First-principles data

According to r²SCAN+rVV10, a surface O atom (bonded to H and Hf; accepting an H bond from N; level with the adsorbate-free surface's top heavy atom) beside reacted Zr(NMe2)4 (turned into C8H26N4Zr (with H2 from the slab, on O)) on hydroxylated m-HfO2(-111) surface with terminal OH, bridging OH and H2O coverages of 2.3, 2.3 and 2.3 nm⁻² (adsorbed at an areal density of 0.76/nm²) (remark: other products may be lower) has a bond length d(O-H) of 0.96 angstrom, a bond length d(O-Hf) of 2.08 angstrom and a r(H···A) as hydrogen-bond acceptor from N–H of 1.61 angstrom. At the r²SCAN+rVV10 level, a surface O atom (bonded to H and Si, and to Mg of the adsorbate; level with the adsorbate-free surface's top heavy atom) beside the adsorbed product of the step O-Mg(EtCp)* + O3 → O-Mg(EtCpO3)* (earlier: Mg(EtCp)2 binds at O-H and loses EtCp as EtCpH) on α-cristobalite SiO2(101) with 4.9 single silanols per nm² (coverage 0.61 per nm²) (remark: the product may have lower forms) shows a bond length d(O-H) of 0.96 angstrom, a bond length d(O-Si) of 1.67 angstrom and an O–Mg(ads) bond length of 2.11 angstrom.